Computed values

Crystal, Space group, System, observed, Functional, Remark, Result
CoPSe, Pbca, -, -, r²SCAN+rVV10, -, calculated band gap 0.86 eV
YAuGa₆, "P4/mmm, tetragonal", "neutral Y-on-Ga antisite defect (next to 5 Ga), 32-atom host supercell, chemical potentials taken from the elemental phases", -, PBEsol, -, formation energy 0.05 eV
La₂Ni₃Ge, "P6̄m2, hexagonal", "(112̄0) slab, slab thickness = 8.2 Å", -, HISS, doubtful: it includes the strain energy of another functional's geometry, surface energy 1.34 J/m2
Pt₂Si (diplatinum silicide), "P31m, trigonal", "Pb on the Pt site (11-fold site), 1-in-18 replacement", -, PBEsol, -, lattice constant a 6.497 Å; lattice constant c 3.662 Å; mean distance from the doped site to its 11 nearest neighbours 2.959 Å; change in volume per atom 3.209 %
α-Y2Si2O7, P-1, "neutral O vacancy (site 4 of 14), 44-atom cell", -, HSE06, -, mean outward shift of the defect site's first shell of neighbours -0.161 Å; largest shift of a host atom 0.187 Å
MnGaSi, "I4/mmm, tetragonal", "(1 1 0) slab, slab thickness = 8.3 Å", -, r²SCAN, doubtful, work function 4.38 eV
Ti2CuAl3, P3m1, "Pt substituting for Cu, 1 in 4", -, r²SCAN, -, lattice constant a 2.848 Å; lattice constant c 13.25 Å; mean distance from the doped site to its 12 nearest neighbours 2.761 Å; change in volume per atom 0.588 %
Mg6Pt2Ag, P-3m1, "(10-10) surface, 15.9 Å film", -, HSE12, -, work function 3.37 eV
Ti₂RhC, "R3̄m, rhombohedral", "(112̄0) slab, slab thickness = 7.4 Å", -, PBEsol, -, surface energy 2.61 J/m2
6H-BaFeO₃, "P6₃/mmc, hexagonal", "Li on the Fe site (site 2 of 2), 1-in-6 replacement", -, WC, -, density of states within about 0.4 eV of the Fermi level 0.203 states/eV per atom; spin polarisation near the Fermi level -16.95 %; net spin moment of the cell 16.94 μB; largest spin moment on one atom 3.577 μB
ordered In₀.₅Ga₀.₅P₀.₇₅As₀.₂₅, "P3m1, trigonal", -, -, r²SCAN, -, calculated band gap 0.59 eV
Ge₃C, "Imm2, orthorhombic", "(0 1 0) slab, slab thickness = 11.8 Å", -, AM05, -, calculated band gap 0.00 eV
Sc₈S, "P6̄2m, hexagonal", -, -, BEEF-vdW, -, density of states within about 0.4 eV of the Fermi level 1.214 states/eV per atom
LaScSe2, R-3m, "(11-20) surface, 7.9 Å film", -, HSE06, doubtful: it includes the strain energy of another functional's geometry, surface energy 0.86 J/m2
wurtzstannite CZGeS, -, "W on the Ge site, 1-in-4 replacement", "undoped Cu2ZnGeS4 (orthorhombic, Pmn21): band gap = 2.04 eV", HSE06, -, calculated widest gap near the Fermi level 1.329 eV; calculated gap between filled and empty levels 1.329 eV; net spin moment of the cell 2 μB; largest spin moment on one atom 1.162 μB
PdAgF4, C2/m, "(100) surface, 14.3 Å film", -, PBEsol, -, mean distance to the nearest neighbour 2.050 Å; distance between the film's outermost nuclei 13.24 Å; shortest distance between two atoms 1.955 Å
Li₂O (dilithium oxide), "Pnma, orthorhombic", "Re on the Li site (3-fold site), 6.25% Re doping", undoped Li2O (Fm-3m): band gap = 8.0 eV (single crystal), PBEsol, -, calculated widest gap near the Fermi level 3.154 eV; calculated gap between filled and empty levels 0.908 eV
Li₃Hg₂In₃Se₆S₂, "P1, triclinic", -, -, HSE06, -, mean distance from S to its 4 nearest neighbours 2.492 Å
Rb₂SrSnTe₄, "I4̄2m, tetragonal", -, -, PBEsol, -, volume 37.4 Å³/atom
Ca₂ZnO₃, "Cmc2₁, orthorhombic", "(1 1 0) slab, slab thickness = 11.2 Å", -, HSE06, "doubtful: the cells may differ in a second way, such as a distortion that only some of them made, so their differences needn't come from the stated change", calculated smallest direct gap 3.080 eV
Mg₂RuSn, "P6₃/mmc, hexagonal", "(0001) slab, slab thickness = 8.6 Å", -, r²SCAN, -, surface energy 0.92 J/m2
Ag₂AuIn, "P3m1, trigonal", "(112̄0) slab, slab thickness = 6.0 Å", -, WC, doubtful: it includes the strain energy of another functional's geometry, surface energy 0.96 J/m2
HfNi₄Au, "F4̄3m, cubic", -, -, r²SCAN+rVV10, -, density of states within about 0.4 eV of the Fermi level 0.664 states/eV per atom
ordered RhIn₀.₂Al₀.₈, "P4/mmm, tetragonal", "Zn on the Al site (site 1 of 2), 1-in-16 replacement", -, HSEsol, -, density of states within about 0.4 eV of the Fermi level 0.186 states/eV per atom